Simulation summary

Cd4PdNi2 [#139] | SOGGA | mean atomic volume 16 A^3/atom
Au8Ag3In2 [Cmmm], neutral Au-on-Ag antisite (12-fold site), 26-atom cell | rev-vdW-DF2 | density of states N(E) averaged over approximately EF ± 0.4 eV 0.305 states/eV per atom
Sn2GeSi [#122], (1 1 0) surface, 6.4 Å film, hydrogen-capped | HSE06 | ionization energy 5.0 eV
Ni9PtMn2 [#164], (0001) surface, 18.4 Å film | PBEsol (remark: doubtful) | spin polarisation of the electronic states near the Fermi level -39.57 %
Ni3Ti7 [#186], (10-10) surface, 13.5 Å film | r2SCAN+rVV10 | workfunction 3.4 eV
PtSSe [#164], 2D form, 4 layers | LDA | CBM depth below vacuum 4.6 eV
NiRb2F4 [#139], neutral nickel monovacancy, 28-atom cell | AM05 (remark: doubtful) | calculated energy gap between occupied and unoccupied states 0.129 eV
Cr2FeSe4 [#12], (1 1 0) surface, 10.2 Å film | PBEsol+SOC | surface energy σ 0.8 J/m2
V7Ge [I4/mmm], (100) surface, 4.2 Å film | PBEsol | density of states N(E) averaged over approximately EF ± 0.2 eV 1.127 states/eV per atom
ZnY6Te3S2 [#12], sulfur-site phosphorus, 1 in 6 | LDA | density of states N(E) averaged over approximately EF ± 0.4 eV 0.443 states/eV per atom
CdZn3STe3 [#160] | HSE06 | enthalpy of mixing ΔH_mix from the P-43m end members Cd4STe3 and Zn4STe3 10.26 meV atom⁻¹
Au2IrSc [#123], scandium-site titanium, 1 in 8 | r2SCAN+SOC (remark: doubtful: it includes the strain energy of another functional's geometry) | ΔE_sub 1.2 eV
La4GeAsS2 [#10] | PBEsol | density of states N(E) averaged over approximately EF ± 0.4 eV 0.327 states/eV per atom
AlSc2Y [#123], neutral aluminum on the yttrium site, 32-atom cell | HSE06 | density of states N(E) averaged over approximately EF ± 0.4 eV 0.956 states/eV per atom
Ga12Mg [#204], neutral gallium self-interstitial, 26-atom cell | OFR2 | density of states N(E) averaged over approximately EF ± 0.4 eV 0.367 states/eV per atom
AuIrSr2C [#123], carbon-site silicon, 1 in 6 | PBEsol | ΔE_sub 1.2 eV